When monoclinic FeNbO₄ [C2/m, No. 12] is calculated with r2SCAN+U, the density is 4.60 g/cm³ and the energy above competing phases is -17 meV/atom.
We ran r2SCAN meta-GGA on rhombohedral LuScPdB₃C₃Bi [R3, No. 146] and found that its density is 6.90 g/cm³, its energy above competing phases is 110 meV/atom and its cohesive energy is 6.08 eV/atom.
We ran r2SCAN+rVV10 on rhombohedral Pd₃Te₄ [R3̄m, No. 166] and found that its density is 8.46 g/cm³, its energy above competing phases is 32 meV/atom, its cohesive energy is 3.67 eV/atom and its states at Fermi level is 0.38 per eV per atom.
We ran r2SCAN meta-GGA on orthorhombic Ti₂O₂N [Immm, No. 71] and found that its density is 4.41 g/cm³, its cohesive energy is 6.74 eV/atom and its states at Fermi level is 0.283 per eV per atom.
We ran r2SCAN+rVV10 on trigonal Zr₂Cl₃ [P3̄m1, No. 164] and found that its density is 4.38 g/cm³, its energy above competing phases is 1 meV/atom, its cohesive energy is 5.04 eV/atom and its states at Fermi level is 0.11 per eV per atom.
We ran r2SCAN meta-GGA on triclinic CoOs₂P₆ [P1̄, No. 2] and found that its density is 8.10 g/cm³, its energy above competing phases is 24 meV/atom and its cohesive energy is 5.14 eV/atom.
We ran r2SCAN+rVV10 on cubic Cs₂TlAsTe₃ [P2₁3, No. 198] and found that its density is 5.22 g/cm³, its energy above competing phases is 19 meV/atom and its cohesive energy is 2.76 eV/atom.
We ran r2SCAN+rVV10 on alpha-GeTe [R3m] and found that its density is 6.12 g/cm³, its energy above competing phases is 24 meV/atom and its cohesive energy is 3.33 eV/atom. In the lab, it shows a density of 6.2 g/cm³ (rhombohedral, low-temperature, experimental density) and a cohesive energy of 589 kJ/mol (heats of formation).
We ran r2SCAN meta-GGA on tetragonal LiMgGa₂ [P4₂/mnm, No. 136] and found that its density is 3.90 g/cm³, its energy above competing phases is 222 meV/atom, its cohesive energy is 2.30 eV/atom and its states at Fermi level is 0.31 per eV per atom.
We ran r2SCAN+rVV10 on orthorhombic BiCuTe [Pnma, No. 62] and found that its density is 7.50 g/cm³, its energy above competing phases is 132 meV/atom, its cohesive energy is 3.08 eV/atom and its states at Fermi level is 0.043 per eV per atom.
When monoclinic YNb₅C₆ [C2/m, No. 12] is calculated with r2SCAN meta-GGA, the density is 7.31 g/cm³, the energy above competing phases is 47 meV/atom, the cohesive energy is 7.42 eV/atom and the states at Fermi level is 0.30 per eV per atom.
When Li3Al2Ge3 [P63/mcm] is calculated with r2SCAN meta-GGA, the density is 3.56 g/cm³, the energy above competing phases is 204 meV/atom, the cohesive energy is 3.09 eV/atom and the states at Fermi level is 0.26 per eV per atom.
When RbRaYWO6 [F-43m] is calculated with r2SCAN meta-GGA, the density is 7.57 g/cm³, the energy above competing phases is -1 meV/atom and the cohesive energy is 6.08 eV/atom.
We ran r2SCAN meta-GGA on orthorhombic Lu₃SiSe₂ [Immm, No. 71] and found that its density is 8.62 g/cm³, its cohesive energy is 5.37 eV/atom and its states at Fermi level is 0.257 per eV per atom.
When trigonal SrZn₂N₂ [P3̄m1, No. 164] is calculated with r2SCAN meta-GGA, the density is 6.10 g/cm³, the energy above competing phases is -5 meV/atom and the cohesive energy is 3.29 eV/atom.
We ran rev-vdW-DF2 on rhombohedral Ta₂Pb₂CS₂ [R3̄m, No. 166] and found that its density is 10.01 g/cm³, its energy above competing phases is 23 meV/atom and its states at Fermi level is 0.32 per eV per atom.
We ran r2SCAN meta-GGA on orthorhombic BiMnPtO₅ [Pbam, No. 55] and found that its density is 9.12 g/cm³, its energy above competing phases is 44 meV/atom and its cohesive energy is 4.51 eV/atom.
When monoclinic Ca₄NiO₅ [C2/m, No. 12] is calculated with r2SCAN meta-GGA, the density is 3.90 g/cm³, the energy above competing phases is 62 meV/atom and the cohesive energy is 5.47 eV/atom.
When tetragonal OsInGa₂ [P4̄2₁m, No. 113] is calculated with r2SCAN+rVV10, the density is 9.58 g/cm³, the energy above competing phases is -2 meV/atom and the cohesive energy is 4.53 eV/atom.
We ran r2SCAN meta-GGA on trigonal Li₃Be₂ZnAs₃ [P3m1, No. 156] and found that its density is 3.96 g/cm³, its energy above competing phases is 57 meV/atom and its cohesive energy is 3.03 eV/atom.
When Tl2VO3 [Pm] is calculated with r2SCAN+U, the density is 7.25 g/cm³ and the energy above competing phases is 46 meV/atom.
We ran r2SCAN meta-GGA on rhombohedral NaSn₃OsF₃ [R3m, No. 160] and found that its density is 7.40 g/cm³, its energy above competing phases is 108 meV/atom and its cohesive energy is 4.23 eV/atom.
When TmB2C [R-3m] is calculated with r2SCAN meta-GGA, the density is 7.74 g/cm³, the energy above competing phases is 73 meV/atom and the states at Fermi level is 0.20 per eV per atom.
When hexagonal V₃GeC₂ [P6₃/mmc, No. 194] is calculated with r2SCAN meta-GGA, the density is 6.37 g/cm³, the energy above competing phases is 33 meV/atom, the cohesive energy is 6.06 eV/atom and the states at Fermi level is 0.70 per eV per atom.